* Ge dangling bond (backed by three O) with added OH near the interface of GeO2 on Ge(001), 3.6 Å into the amorphous GeO2 from interface 2: HSE06 hybrid DFT (remark: one site in one model) net spin magnetic moment in charge state 0 0.00 μ_B
* N dangling bond (backed by two Si) with added F near the interface of nitrided SiO2 on Si0.75Ge0.25(110) strained to Si, 0.2 Å into the Si0.75Ge0.25 from interface 2: HSE06 hybrid DFT (remark: one site in one model) net spin magnetic moment in charge state 0 0.00 μ_B, shortest bond length of the F atom, to N, charge state 0 1.445 Å, IAO-based partial atomic charge on F at total charge 0 -0.24 e
* an O vacancy near the interface of orthorhombic Hf0.5Zr0.5O2(100) on amorphous Al2O3, 4.6 Å into the orthorhombic Hf0.5Zr0.5O2 from interface 2, at a site bonded to 1 Hf + 2 Zr: HSE06 hybrid DFT (remark: one site in one model) net spin magnetic moment in charge state +1 1 μ_B, closest Hf···Zr approach across the vacancy at charge state +1 3.64 Å, Hirshfeld spin moment of the Zr atom carrying the most spin, charge state +1 0.30 μ_B
* Si dangling bond (backed by three C) with added OH near the interface of SiO2 on the polar faces of 4H-SiC (model 2), 0.8 Å into the 4H-SiC from interface 1, the Si face, (0001), of 4H-SiC against SiO2: HSE06 hybrid DFT (remark: one site in one model; its depth differs with its charge) net spin magnetic moment in charge state 0 0.00 μ_B